Crystal; System; Theory; Remark; Result
intermediate of the gas-phase silylation Ir(EtCp)(cod) + SiH4 → Ir(SiH3)(cod) + EtCpH; "singlet, whose only reacting bonds are the old Ir-C and the new Ir-Si; EtCpH: 1-ethylcyclopentadiene, cod: 1,5-cyclooctadiene"; ωB97X-D3(BJ); -; "S_rel (298 K, 1 bar, separated reactants as zero) -145.3 J/(mol K); iridium–hydrogen interatomic distance for the additional bond joining the reactants 1.59 Å; order of the additional iridium-hydrogen bond between the two reacting species from Mayer analysis 0.81; sum of Hirshfeld charges on the atoms of the first reactant 0.13 e"
post-reaction complex of the ligand exchange In(CH3)3 + Zn(C2H5)2 → In(C2H5)(CH3)2 + Zn(C2H5)(CH3) in the gas phase; singlet state; ωB97X-D3(BJ); -; "S_rel (298 K, 1 bar, separated reactants as zero) -184.1 J/(mol K); sum of Hirshfeld charges on the atoms of the first reactant -0.07 e"
intermediate of the gas-phase oxidative addition Ru(Me-amd)2(CO) + H2 → RuH2(Me-amd)2(CO); "singlet, with both the old and the new bonds; Me-amd: N,N'-dimethylacetamidinate"; ωB97X-D3(BJ); -; "S_rel (298 K, 1 bar, separated reactants as zero) -131.8 J/(mol K); sum of Hirshfeld charges on the atoms of the first reactant -0.03 e"
the reactant complex of the gas-phase reaction MoO2Br2 + Si(OH)(OSiH3)3 → MoO2(OSi(OSiH3)3)Br + HBr; "singlet; second reactant: a molecular model of a lone silanol; surface modeled: silica"; ωB97X-D3(BJ); -; "S_rel (298 K, 1 bar, separated reactants as zero) -205.4 J/(mol K); sum of Hirshfeld charges on the atoms of the first reactant -0.03 e"
association complex formed by MoO2Br2 and Al(C2H5)3 in the gas phase before they exchange ligands to yield MoO2(C2H5)Br and Al(C2H5)2Br; singlet state; ωB97X-D3(BJ); -; "S_rel (298 K, 1 bar, separated reactants as zero) -179.4 J/(mol K); oxygen–aluminum interatomic distance for the additional bond joining the reactants 2.05 Å; order of the additional oxygen-aluminum bond between the two reacting species from Mayer analysis 0.31; sum of Hirshfeld charges on the atoms of the first reactant 0.23 e"
entrance-channel complex of the gas-phase ZrCl4 + CH3 → ZrCl3 + CH3Cl abstraction; doublet spin state; ωB97X-D3(BJ); -; "S_rel (298 K, 1 bar, separated reactants as zero) -118.8 J/(mol K); zirconium–carbon interatomic distance for the additional bond joining the reactants 2.92 Å; order of the additional zirconium-carbon bond between the two reacting species from Mayer analysis 0.27; sum of Hirshfeld charges on the atoms of the first reactant -0.12 e; sum of atomic spin populations over the first reactant 0.17"
intermediate in the gas-phase ligand metathesis Co(CH2CHCH2)(CO)3 + AlH3 → CoH(CO)3 + AlH2(CH2CHCH2); singlet, both breaking and forming bonds present, off the reaction path; ωB97X-D3(BJ) (ωB97X-V for some structures); -; S_rel (298 K, 1 bar, separated reactants as zero) -145.9 J/(mol K)
association complex formed by RhF6 and AlH(CH3)2 in the gas phase before they exchange ligands to yield RhHF5 and Al(CH3)2F; spin-3/2 state; ωB97X-D3(BJ); -; "S_rel (298 K, 1 bar, separated reactants as zero) -137.4 J/(mol K); fluorine–aluminum interatomic distance for the additional bond joining the reactants 1.91 Å; order of the additional fluorine-aluminum bond between the two reacting species from Mayer analysis 0.45; sum of Hirshfeld charges on the atoms of the first reactant -0.20 e; sum of atomic spin populations over the first reactant 2.01"
pre-reaction complex of the gas-phase protolysis Zn(C2H5)2 + N2H4 → Zn(NH2NH)(C2H5) + C2H6; singlet state; ωB97X-D3(BJ); -; "S_rel (298 K, 1 bar, separated reactants as zero) -156.7 J/(mol K); sum of Hirshfeld charges on the atoms of the first reactant -0.15 e"
the reactant complex of the gas-phase reaction Hf(CH3O)(MeCp)2(CH3) + SiH3NHSiH3 → Hf(N(SiH3)2)(CH3O)(MeCp)2 + CH4; "singlet; second reactant: a molecular model of an imide bridge; surface modeled: silicon nitride"; ωB97X-D3(BJ); -; "S_rel (298 K, 1 bar, separated reactants as zero) -177.6 J/(mol K); sum of Hirshfeld charges on the atoms of the first reactant 0.10 e"
product complex of the gas-phase protolysis RuCp2 + HI → RuCpI + CpH; singlet state; ωB97X-D3(BJ); -; "S_rel (298 K, 1 bar, separated reactants as zero) -133.3 J/(mol K); sum of Hirshfeld charges on the atoms of the first reactant 0.27 e"
an intermediate of the gas-phase abstraction Ta(CH3)3Cl2 + SiH3 → Ta(CH3)3Cl + SiH3Cl; doublet, with both the old and the new bonds; ωB97X-D3(BJ); -; "S_rel (298 K, 1 bar, separated reactants as zero) -154.7 J/(mol K); tantalum–silicon interatomic distance for the additional bond joining the reactants 2.67 Å; order of the additional tantalum-silicon bond between the two reacting species from Mayer analysis 0.59; sum of Hirshfeld charges on the atoms of the first reactant -0.05 e; sum of atomic spin populations over the first reactant 0.71"
association complex formed by IrCl3 and BH3 in the gas phase before they exchange ligands to yield IrHCl2 and BH2Cl; triplet spin state; ωB97X-D3(BJ); -; "S_rel (298 K, 1 bar, separated reactants as zero) -151.7 J/(mol K); iridium–boron interatomic distance for the additional bond joining the reactants 2.09 Å; order of the additional iridium-boron bond between the two reacting species from Mayer analysis 0.80; sum of Hirshfeld charges on the atoms of the first reactant -0.01 e; sum of atomic spin populations over the first reactant 2.00"
intermediate in the gas-phase ligand metathesis HfCl4 + SiH2Cl2 → HfHCl3 + SiHCl3; singlet state, old and new bonds both present; ωB97X-D3(BJ); -; "S_rel (298 K, 1 bar, separated reactants as zero) -167.1 J/(mol K); hafnium–chlorine interatomic distance for the additional bond joining the reactants 2.71 Å; order of the additional hafnium-chlorine bond between the two reacting species from Mayer analysis 0.35; hafnium–silicon interatomic distance for the additional bond joining the reactants 2.97 Å; order of the additional hafnium-silicon bond between the two reacting species from Mayer analysis 0.20; sum of Hirshfeld charges on the atoms of the first reactant -0.03 e"
entrance-channel complex of the gas-phase HfCl4 + SiCl3 → HfCl3 + SiCl4 abstraction; doublet spin state; ωB97X-D3(BJ); -; "S_rel (298 K, 1 bar, separated reactants as zero) -161.7 J/(mol K); hafnium–silicon interatomic distance for the additional bond joining the reactants 3.10 Å; order of the additional hafnium-silicon bond between the two reacting species from Mayer analysis 0.26; sum of Hirshfeld charges on the atoms of the first reactant -0.06 e; sum of atomic spin populations over the first reactant 0.29"
MoCl5···SiF(OSiH3)3 reactant complex on the gas-phase pathway to MoCl4F + SiCl(OSiH3)3; "doublet; second reactant: a molecular model of a fluoride; surface modeled: silica"; ωB97X-D3(BJ); -; "S_rel (298 K, 1 bar, separated reactants as zero) -190.9 J/(mol K); sum of Hirshfeld charges on the atoms of the first reactant 0.02 e; sum of atomic spin populations over the first reactant 0.99"
an intermediate of the gas-phase ligand exchange Ti(N(CH3)2)4 + SiH2Cl2 → Ti(N(CH3)2)3Cl + SiH2ClN(CH3)2; singlet, with both the old and the new bonds, off the path; ωB97X-D3(BJ); -; "S_rel (298 K, 1 bar, separated reactants as zero) -202.3 J/(mol K); sum of Hirshfeld charges on the atoms of the first reactant 0.21 e"
reactant complex of the gas-phase reaction Ru(tmm)(CO)2 + SiH3NHSiH3 → RuH(N(SiH3)2)(tmm)(CO)2; "singlet; second reactant: a molecular model of an imide bridge; surface modeled: silicon nitride; tmm: trimethylenemethane"; ωB97X-D3(BJ); -; "S_rel (298 K, 1 bar, separated reactants as zero) -201.2 J/(mol K); ruthenium–silicon interatomic distance for the additional bond joining the reactants 2.49 Å; order of the additional ruthenium-silicon bond between the two reacting species from Mayer analysis 0.55; ruthenium–hydrogen interatomic distance for the additional bond joining the reactants 1.66 Å; order of the additional ruthenium-hydrogen bond between the two reacting species from Mayer analysis 0.45; sum of Hirshfeld charges on the atoms of the first reactant 0.10 e"
intermediate in the gas-phase ligand metathesis SiCl4 + AlH(CH3)2 → SiHCl3 + Al(CH3)2Cl; singlet state, old and new bonds both present; ωB97X-D3(BJ); -; "S_rel (298 K, 1 bar, separated reactants as zero) -161.0 J/(mol K); silicon–aluminum interatomic distance for the additional bond joining the reactants 2.87 Å; order of the additional silicon-aluminum bond between the two reacting species from Mayer analysis 0.16; sum of Hirshfeld charges on the atoms of the first reactant -0.05 e"
post-reaction complex of the ligand exchange NbCl5 + Al(CH3)3 → Nb(CH3)Cl4 + Al(CH3)2Cl in the gas phase; singlet state; ωB97X-D3(BJ); -; "S_rel (298 K, 1 bar, separated reactants as zero) -169.7 J/(mol K); chlorine–aluminum interatomic distance for the additional bond joining the reactants 2.31 Å; order of the additional chlorine-aluminum bond between the two reacting species from Mayer analysis 0.57; sum of Hirshfeld charges on the atoms of the first reactant 0.08 e"
reactant complex of the gas-phase reaction Ru(C2H5)Cp(CO) + Si(OH)2(OSiH3)2 → RuH(OSi(OH)(OSiH3)2)(C2H5)Cp(CO); "singlet; second reactant: a molecular model of a geminal silanol; surface modeled: silica"; ωB97X-D3(BJ); -; "S_rel (298 K, 1 bar, separated reactants as zero) -201.4 J/(mol K); sum of Hirshfeld charges on the atoms of the first reactant 0.14 e"
intermediate in the gas-phase ligand metathesis WOCl4 + Al(CH3)3 → WO(CH3)Cl3 + Al(CH3)2Cl; singlet state, old and new bonds both present; ωB97X-D3(BJ); -; "S_rel (298 K, 1 bar, separated reactants as zero) -180.7 J/(mol K); sum of Hirshfeld charges on the atoms of the first reactant 0.12 e"
the product complex of the gas-phase abstraction IrF6 + H → IrF5 + HF; triplet; ωB97X-D3(BJ); -; "S_rel (298 K, 1 bar, separated reactants as zero) -68.1 J/(mol K); sum of Hirshfeld charges on the atoms of the first reactant -0.25 e; sum of atomic spin populations over the first reactant 2.00"
reactant complex of the gas-phase oxidative addition Ru(CH3)Cp(CO) + HCl → RuH(CH3)CpCl(CO); singlet state; ωB97X-D3(BJ); -; "S_rel (298 K, 1 bar, separated reactants as zero) -140.4 J/(mol K); sum of Hirshfeld charges on the atoms of the first reactant -0.18 e"
the reactant complex of the gas-phase reaction MoOF4 + Si(OH)2(OSiH3)2 → MoO(OSi(OH)(OSiH3)2)F3 + HF; "singlet; second reactant: a molecular model of a geminal silanol; surface modeled: silica"; ωB97X-D3(BJ); -; "S_rel (298 K, 1 bar, separated reactants as zero) -182.4 J/(mol K); sum of Hirshfeld charges on the atoms of the first reactant -0.09 e"
the product complex of the gas-phase ligand exchange GaF3 + Zn(C2H5)2 → Ga(C2H5)F2 + Zn(C2H5)F; singlet; ωB97X-D3(BJ); -; "S_rel (298 K, 1 bar, separated reactants as zero) -157.7 J/(mol K); fluorine–zinc interatomic distance for the additional bond joining the reactants 1.99 Å; order of the additional fluorine-zinc bond between the two reacting species from Mayer analysis 0.37; sum of Hirshfeld charges on the atoms of the first reactant -0.31 e"
association complex formed by IrCl3 and Zn(C2H5)2 in the gas phase before they exchange ligands to yield Ir(C2H5)Cl2 and Zn(C2H5)Cl; triplet spin state; ωB97X-D3(BJ); -; "S_rel (298 K, 1 bar, separated reactants as zero) -156.1 J/(mol K); chlorine–zinc interatomic distance for the additional bond joining the reactants 2.36 Å; order of the additional chlorine-zinc bond between the two reacting species from Mayer analysis 0.50; sum of Hirshfeld charges on the atoms of the first reactant -0.31 e; sum of atomic spin populations over the first reactant 1.02"
reactant complex of the gas-phase reaction Hf(CH3O)3Cp + Si(OH)(NH2)3 → Hf(OSi(NH2)3)(CH3O)3 + CpH; "singlet; second reactant: a molecular model of a silanol on nitride; surface modeled: silicon nitride"; ωB97X-D3(BJ); -; "S_rel (298 K, 1 bar, separated reactants as zero) -235.9 J/(mol K); Hf···N separation in the shorter of the additional bonds joining the reactants 2.45 Å; Hf–N Mayer bond order (shorter extra bond linking the reactants) 0.36; Hf–N bond length for the longer additional bond between the two reactants 2.48 Å; MBO(Hf–N) for the longer additional inter-reactant bond 0.34; sum of Hirshfeld charges on the atoms of the first reactant -0.26 e"
pre-reaction complex of the gas-phase protolysis MoCl5 + CH3OH → Mo(CH3O)Cl4 + HCl; doublet spin state; ωB97X-D3(BJ); -; "S_rel (298 K, 1 bar, separated reactants as zero) -159.0 J/(mol K); sum of Hirshfeld charges on the atoms of the first reactant -0.17 e; sum of atomic spin populations over the first reactant 1.00"
reactant complex of the gas-phase protolysis MoH2Cp2 + HCl → MoHCp2Cl + H2; singlet state; ωB97X-D3(BJ); -; "S_rel (298 K, 1 bar, separated reactants as zero) -126.9 J/(mol K); sum of Hirshfeld charges on the atoms of the first reactant 0.10 e"
post-reaction complex of the ligand exchange ZrF4 + Al(CH3)2Cl → ZrClF3 + Al(CH3)2F in the gas phase; singlet state; ωB97X-D3(BJ); -; "S_rel (298 K, 1 bar, separated reactants as zero) -161.1 J/(mol K); fluorine–aluminum interatomic distance for the additional bond joining the reactants 1.84 Å; order of the additional fluorine-aluminum bond between the two reacting species from Mayer analysis 0.54; sum of Hirshfeld charges on the atoms of the first reactant -0.03 e"
product complex for the gas-phase protonolysis reaction RuOF4 + N2H4 → RuO(NH2NH)F3 + HF; singlet state; ωB97X-D3(BJ); spin-contaminated; "S_rel (298 K, 1 bar, separated reactants as zero) -136.8 J/(mol K); fluorine–hydrogen interatomic distance for the additional bond joining the reactants 1.44 Å; order of the additional fluorine-hydrogen bond between the two reacting species from Mayer analysis 0.19; sum of Hirshfeld charges on the atoms of the first reactant -0.50 e; magnitude of the net spin population on the first reactant's atoms 0.91"